gas-phase reaction InH2(OMe) → InH + MeOH / ωB97M(2)//PBE0-D3(BJ) (remark: not checked against measurements) / ΔrH(298 K) 41.7 kJ/mol
(100) twin boundary in m-HfO2 / PBEsol (remark: not checked against measurements) / σGB (grain boundary energy) 0.066 J/m^2
α-cristobalite SiO2(101) with single silanols (one OH per surface Si) at 4.9 per nm², reaction O-H* + MoCl5 → O-MoCl4* + HCl (first ligand exchange), A = 1.63 nm² per surface cell / transition-state theory on RPBE//r2SCAN+rVV10 (remark: r2SCAN+rVV10 missed its lab check on barriers) / lg(r/s⁻¹) per free surface site, gas → TS, 1 Torr, 100 °C -15.6 / lg(r/s⁻¹) per free surface site, gas → TS, 1 Torr, 200 °C -12.5 / lg(r/s⁻¹) per free surface site, gas → TS, 1 Torr, 300 °C -10.5 / lg(r/s⁻¹) per free surface site, gas → TS, 1 Torr, 400 °C -9.1
a-InGaZnO4 surface, OH coverage 6.9 nm⁻², reaction O-SiH2(NEt2)* + H2O → O-SiH2(OH)* + HNEt2 (co-reactant's ligand exchange; following O-H* + SiH2(NEt2)2 → O-SiH2(NEt2)* + HNEt2; the grafted Si is bonded to one O of the surface), A = 1.16 nm² per surface cell / r2SCAN+rVV10 (remark: not checked against measurements; one patch of a glass that a learned potential made) / adsorption energy before reaction, E(adsorbed) − E(separated) -0.84 eV / energy of reaction between isolated reactants and isolated products -0.35 eV / reaction energy at the most stable site found, from separated reactants to separated products -0.49 eV / energy change from separated reactants to products still adsorbed on the surface -1.11 eV / product desorption energy 0.76 eV
CoSi (P213, #198), free-standing 0.51 nm thick (111) film, asymmetric slab of 8 atomic layers, Co-terminated top surface cut 0.71 Å above the next Si layer, T = 300 K, transport along [1-21] / PBEsol on rescaled r2SCAN geometries (remark: not checked against measurements; a lower magnetic state may have been missed; functionals differ widely on its moments) / conductance per unit width in the ballistic limit (Fermi energy shifted by -0.2 eV) 1.81 G₀/nm / conductance per unit width in the ballistic limit (Fermi energy shifted by -0.1 eV) 2.22 G₀/nm / conductance per unit width in the ballistic limit (Fermi energy shifted by +0.1 eV) 2.42 G₀/nm / conductance per unit width in the ballistic limit (Fermi energy shifted by +0.2 eV) 2.16 G₀/nm
gas-phase ion-pair formation e⁻ + Co(EtCp)H → CoH⁺ + EtCp⁻ + e⁻ / r2SCAN-D4//ωB97X-D3(BJ) (remark: not checked against measurements) / minimum energy thermochemically required for the reaction at 0 K 9.81 eV
C dangling bond (backed by three Si) with added NH2 near the interface of SiO2 on the polar faces of 4H-SiC, C-face (000-1) 4H-SiC under study at interface 2 with SiO2, defect depth 0.9 Å in the 4H-SiC / HSE06 (remark: one site in one model) / spin-only total magnetic moment of the supercell, charge state +2 0.00 Bohr magnetons
gaseous Ru(CO)4(NMe3)⁺, cation of: tetracarbonyl(trimethylamine)ruthenium / ωB97M-V//ωB97X-D3(BJ) / ground state multiplicity M 2